1. N2H4* → 2 NH2* on Br-precovered Mo(321) (6.3 Br/nm²), surface cell area 1.11 nm²: RPBE//rev-vdW-DF2 (remark: not checked against measurements) reaction energy (each species adsorbed separately) -2.76 eV
2. transfer of one chlorine atom from SiHCl3* to the surface, leaving SiHCl2*, on Co/Si-terminated CoSi(100) with Si preadsorbed at an areal density of 13.7 nm⁻², surface cell area 1.17 nm²: r2SCAN+rVV10//rev-vdW-DF2 (remark: not checked against measurements; the slab's lower magnetic state isn't used) reaction energy (each species adsorbed separately) -1.07 eV
3. reaction Zn(iPr-amd)(C2H5)* → Zn(iPr-amd)* + C2H5* on Co(0001), iPr-amd: N,N'-diisopropylacetamidinate: optB88-vdW//rev-vdW-DF2 (remark: this method puts whole depositions too far uphill) reaction energy (each species adsorbed separately) -0.04 eV
4. the reaction H2O* → OH* + H* on Ru(0001) precovered with 1.3 cod per nm², 1.59 nm² cell, cod: 1,5-cyclooctadiene: rev-vdW-DF2 (remark: not checked against measurements) reaction energy (each species adsorbed separately) -0.49 eV
5. dissociation of adsorbed CH2OH into adsorbed CHOH and H on the Al/Ru-terminated RuAl(110) surface: RPBE//rev-vdW-DF2 (remark: not checked against measurements) reaction energy (each species adsorbed separately) -0.55 eV
6. amorphous Si2N2O with 1.7 NH2, 3.4 OH and 3.4 NH per nm², etch step (*NH)(*O)Si(OH)2 + H2O(g) → (*O)Si(OH)3 + *NH2 (H2O breaking the Si-N back bond, with a neighbouring group of the surface as the proton's relay; once the site has reacted with 1 H2O), at the Si that starts bonded to O at 1.62, O at 1.63, O at 1.66 and N at 1.71 Å, whose 1.71 Å bond breaks, 1.18 nm² cell: rev-vdW-DF2//r2SCAN+rVV10 (remark: not checked against measurements; its edge-sharing tetrahedra may be unusually reactive; one patch of a glass that a learned potential made; one site of one small amorphous model; the surface is metastable, as it has a lower form) reaction energy (from the separated reactants to the product) 0.87 eV
7. SiHOC(CH3)(CHC(CH3)(O))* → SiH* + acac* on Pt(111), acac: acetylacetonate: optB88-vdW//rev-vdW-DF2 (remark: not checked against measurements) reaction energy (each species adsorbed separately) 0.78 eV
8. dissociation of adsorbed CCHCHCHC to adsorbed CHCHCHC and C on the Ir(111) surface with atomic nitrogen preadsorbed at a coverage of 3.9 nm⁻², surface cell area 1.03 nm²: RPBE//rev-vdW-DF2 (remark: not checked against measurements) reaction energy (each species adsorbed separately) 1.43 eV